When (dimethylamino)trimethylsilane adsorbed on Si-CH3-terminated amorphous SiO2 (4.1 groups per nm²) (1.45 nm² surface unit cell) is calculated with transition-state theory on HSE06-D3(BJ)//r²SCAN+rVV10 (remark: not checked against measurements; one patch of a glass that a learned potential made; the slab may have a lower form), the Arrhenius Ea for molecular desorption at 250 °C is 0.61 eV, the log10[k_des,mol (s⁻¹)] at 150 °C is 9.9, the log10[k_des,mol (s⁻¹)] at 250 °C is 11.3, the log10[k_des,mol (s⁻¹)] at 350 °C is 12.3 and the log10[k_des,mol (s⁻¹)] at 450 °C is 12.9.
When isopropoxodimethylaluminium adsorbed on a full inhibitor layer of acetic acid (bound by AcOH → C2H3O2* + ½ H2; 7.4 per nm²) on bare W(110) (1.48 nm² cell) is calculated with transition-state theory on optB88-vdW//r²SCAN+rVV10 (remark: not checked against measurements; with estimated vibrations), the Arrhenius Ea for molecular desorption at 250 °C is 1.50 eV, the log10[k_des,mol (s⁻¹)] at 150 °C is 2.0, the log10[k_des,mol (s⁻¹)] at 250 °C is 5.4 and the log10[k_des,mol (s⁻¹)] at 350 °C is 7.7.
When (cyclopentadienyl)tris(dimethylamido)hafnium adsorbed on a full inhibitor layer of 2,2,6,6-tetramethyl-3,5-heptanedione (enol) (bound by Hthd + OH* → C11H19O2* + H2O; 1.7 per nm²), less one molecule per cell, on amorphous HfO2 with 6.7 OH per nm² (1.19 nm² cell) is calculated with transition-state theory on r²SCAN+rVV10 (remark: not checked against measurements; one patch of a glass that a learned potential made; with estimated vibrations), the Arrhenius Ea for molecular desorption at 250 °C is 1.02 eV, the log10 of the pre-exponential factor for molecular desorption in s⁻¹ at 250 °C is 19.1, the log10[k_des,mol (s⁻¹)] at 150 °C is 6.9, the log10[k_des,mol (s⁻¹)] at 250 °C is 9.2 and the log10[k_des,mol (s⁻¹)] at 350 °C is 10.8.
When HfCl4 adsorbed on a full inhibitor layer of butanal (bound by butanal → C4H8O*; 0.9 per nm²) on NH2/NH-terminated amorphous Si3N4 (4.3 NH2/nm², 4.3 NH/nm²) (1.16 nm² surface unit cell) is calculated with transition-state theory on HSE06-D3(BJ)//r²SCAN+rVV10 (remark: not checked against measurements; one patch of a glass that a learned potential made; the slab has a lower form; with estimated vibrations), the Arrhenius Ea for molecular desorption at 250 °C is 2.16 eV, the log10[k_des,mol (s⁻¹)] at 150 °C is -7.0, the log10[k_des,mol (s⁻¹)] at 250 °C is -2.0 and the log10[k_des,mol (s⁻¹)] at 350 °C is 1.3.
We ran transition-state theory on rev-vdW-DF2//r²SCAN+rVV10 on FC6H4NH2 adsorbed on clean ruthenium (0001) surface (1.01 nm² surface unit cell) (remark: this method missed its lab check on desorption) and found that its Arrhenius Ea for molecular desorption at 250 °C is 2.88 eV, its log10[k_des,mol (s⁻¹)] at 150 °C is -15.3, its log10[k_des,mol (s⁻¹)] at 250 °C is -8.7, its log10[k_des,mol (s⁻¹)] at 350 °C is -4.3 and its log10[k_des,mol (s⁻¹)] at 450 °C is -1.1.